a freestanding TiO2 thin film with (001) surfaces and 2 cation layers derived from the orthorhombic α-PbO2-type structure (Pbcn) (indices based on a 4.5 × 5.5 × 4.9 Å unit cell, bare surfaces) was studied in r²SCAN on r²SCAN+rVV10 geometries (remark: not checked against measurements; the film left that phase as it relaxed, and what it became depends on the search; these methods wrongly put other TiO2 phases below rutile), where its energy relative to bulk rutile (P42/mnm) equals 720.6 meV per cation.